First-principles data

At the HSE06+D3(BJ) level, trigonal HfSSe<sub>7</sub>Sn<sub>3</sub> in #156 (-2.4% biaxial strain parallel to (0001)) shows a volume per atom of 23.3 Å³/atom.
According to PBEsol+U, monoclinic Fe<sub>2</sub>OsP<sub>8</sub>Ru in #12 has a directionally averaged hole effective mass (harmonic mean) of 0.341 m_e and an enthalpy of mixing ΔH<sub>mix</sub> from the P2/m end members RuFeP<sub>4</sub> and OsFeP<sub>4</sub> of -0.667 meV/atom.
At the PET-OMat-S (machine-learned potential) level, Sr2CaMg6Sb6 in P-31m shows a speed of sound (shear waves, polycrystal) of 2.484 km/s and an elastic Debye temperature θ<sub>D</sub> of 263.1 K.
According to TM, tetragonal CuHf<sub>4</sub>Pd in #123 has a DOS near E<sub>F</sub> (about ±0.2 eV) of 0.609 states/eV per atom.
According to GGA-PBEsol, Sr2Cu2Ga in Immm has a polycrystalline P-wave velocity of 3.359 km/s, a speed of sound (shear waves, polycrystal) of 1.883 km/s and an elastic Debye temperature θ<sub>D</sub> of 219.6 K.
At the r²SCAN level, orthorhombic InLaSe<sub>3</sub> in #62 (at the lattice parameters of LaLuSe<sub>3</sub>) shows a static ε<sub>r</sub> of 28.5.
At the r²SCAN level, monoclinic Ga<sub>2</sub>N<sub>6</sub>ScZr<sub>3</sub> in #12 shows a DOS near E<sub>F</sub> (about ±0.4 eV) of 0.253 states/eV per atom, a maximum zone-centre phonon frequency ω<sub>max</sub> of the modelled cell of 596.4 cm⁻¹ and an enthalpy of mixing ΔH<sub>mix</sub> from the P4/mmm end members ScZrN<sub>2</sub> and GaZrN<sub>2</sub> of 19.27 meV/atom.
At the revPBE0 level, orthorhombic P (phosphorus) in #38 (-1% biaxial strain parallel to (001)) shows a theoretical E<sub>g</sub>^dir of 2.481 eV. In the lab, unstrained P (black phosphorus, Cmce) shows a band gap of 0.3 eV (direct).